Calculated properties

At the WC level, Tl2LiAgBr2Cl2 [Pmm2] shows a computed band gap of 1.76 eV. At the PET-OMat-S (machine-learned potential) level, the (010) surface of In2Ga2P3As [Cm] (10.1 Å film) shows a surface energy of 0.50 J/m2. In the lab, Cr (bcc, Im-3m) shows a mean surface energy of 2.2 J/m². At the PBEsol level, the cubic chromium(111) surface [Pm$\bar{3}$n, no. 223] (6.8 Å thick) shows a surface energy of 3.96 J/m2. At the optPBE-vdW level, a neutral Mg-on-Ga antisite (MgGa) (site 2 of 2) in tetragonal Mg$_{3}$Ga$_{2}$Si$_{3}$N$_{8}$ [P$\bar{4}$, no. 81] (32-atom simulation cell) shows a net spin moment of the cell of 0.967 μB and a largest spin moment on one atom of 0.088 μB. At the MACE-MPA-0 (machine-learned potential) level, the rhombohedral Ni$_{3}$AuBi$_{8}$(0001) surface [R$\bar{3}$, no. 148] (7.5 Å thick) (remark: doubtful: the cells may differ in a second way, such as a distortion that only some of them made, so their differences needn't come from the stated change) shows a surface energy of 0.55 J/m2. At the r2SCAN level, Gd substituting for Ti in TiS2 [I41/amd] (1 in 8) (remark: doubtful) shows a net spin moment of the cell of 6.497 μB and a largest spin moment on one atom of 6.934 μB. At the r2SCAN level, a substitutional W impurity at the Ta site (WTa) (site 3 of 3) in trigonal ZrTa$_{5}$Al$_{2}$C$_{4}$ [P$\bar{3}$m1, no. 164] (1 out of 20) shows a lattice constant a of 3.120 Å, a lattice constant c of 19.23 Å, a mean distance from the doped site to its 6 nearest neighbours of 2.204 Å and a change in volume per atom of -0.284 %. According to HISS, the (110) surface of MgHgTe2 [I-42d] (13.7 Å film) has a computed band gap of 2.32 eV.